DFT results

compound, case, theory, remark, result
"TiN(111) ending in a complete oxygen layer at the would-be nitrogen sites, with every third O atom bonded to H", "reaction O-[C6H11]* + Hf(NMe2)4 → O-Hf(NMe2)3* + [C6H11]NMe2 (Hf(NMe2)4 = tetrakis(dimethylamido)hafnium) at a full inhibitor layer of 3-hexyne (bound by hexyne + H* → C6H11*; 3.1 per nm²), less one molecule per cell,, 1.62 nm² slab cell, gas phase at 10 Pa", transition-state theory on rev-vdW-DF2//r2SCAN+rVV10, "not checked against measurements; a surface atom is drawn up, over an unknown barrier; from a constrained structure, not a true saddle; other bonds change too; with estimated vibrations", "log10 of the surface reaction rate constant relative to the adsorbed state, k in s⁻¹, T = 250 °C -24.7"
clean Ru(0001), "reaction Ru(tmm)(CO)3 → C7H5O3Ru* + H* (by C-H scission; Ru(tmm)(CO)3 = tricarbonyl(trimethylenemethane)ruthenium) at a full inhibitor layer of FC6H4NH2 (bound by FC6H4NH2 → C6H5NF* + ½ H2; 2.5 per nm²), less one molecule per cell,, 1.57 nm² of surface per supercell", r2SCAN+rVV10, -, C–H distance between the reacting atoms in the transition state 1.54 Å; H–Ru distance between the reacting atoms in the transition state 1.63 Å; C–Ru distance between the reacting atoms in the transition state 2.08 Å
bare W(110), "reaction [C6H5N]H* + SiH2(NEt2)2 → [C6H5N]SiH2(NEt2)* + HNEt2 (SiH2(NEt2)2 = bis(diethylamino)silane) at a full inhibitor layer of aniline (bound by aniline → C6H6N* + ½ H2; 2.7 per nm²), 1.48 nm² cell, gas at 10 Pa", transition-state theory on rev-vdW-DF2//r2SCAN+rVV10, not checked against measurements; an unconfirmed saddle; the separated products may be too high; with estimated vibrations, "lg(r_net / s⁻¹) per site, competing pathways excluded, T = 150 °C -14.2; lg(r_net / s⁻¹) per site, competing pathways excluded, T = 250 °C -12.0; lg(r_net / s⁻¹) per site, competing pathways excluded, T = 350 °C -10.5"
bare Cu(111), "dimethylbis(methylcyclopentadienyl)hafnium adsorbed on a full inhibitor layer of butanethiol (bound by BuSH → C4H9S* + ½ H2; 6.1 per nm²), less one molecule per cell,, 1.48 nm² cell, gas at 10 Pa", transition-state theory on optB88-vdW//r2SCAN+rVV10, not checked against measurements; with estimated vibrations, "log10 of the fractional coverage of physisorbed or chemisorbed intact molecules in equilibrium with the gas at 250 °C, not counting reactions -6.6"
amorphous SiO2 with 4.1 OH per 100 Å² of surface, "reaction O-[C3H9Si]* + GaCl3 → O-GaCl2* + [C3H9Si]Cl at a full inhibitor layer of (dimethylamino)trimethylsilane (bound by SiMe3(NMe2) + H* → SiC3H9* + C2H7N; 2.8 per nm²), less one molecule per cell,, 1.45 nm² of surface per supercell", optB88-vdW//r2SCAN+rVV10, not checked against measurements; one patch of a glass that a learned potential made; the slab has a lower form, "TS energy relative to separated reactants 0.46 eV; activation energy from the adsorbed state 1.52 eV; reaction energy before product desorption, relative to the separated reactants -0.34 eV; energy of the separated products relative to the separated reactants 0.15 eV"
amorphous HfO2 with 6.7 OH per 100 Å² of surface, "reaction O-H* + Hf(MeCp)2Me(OMe) → O-Hf(MeCp)2Me* + MeOH (Hf(MeCp)2Me(OMe) = methoxo(methyl)bis(methylcyclopentadienyl)hafnium) at a full inhibitor layer of ethanol (bound by EtOH + OH* → C2H5O* + H2O; 5.9 per nm²), less one molecule per cell,, 1.19 nm² of surface per supercell", rev-vdW-DF2//r2SCAN+rVV10, not checked against measurements; a spectator ligand has slipped on or left its metal; one patch of a glass that a learned potential made, "TS energy relative to separated reactants 2.09 eV; activation energy from the adsorbed state 2.90 eV; ETS(inhibited) − ETS(uninhibited), each at its best site 2.58 eV; reaction energy before product desorption, relative to the separated reactants 2.08 eV; energy of the separated products relative to the separated reactants 2.25 eV"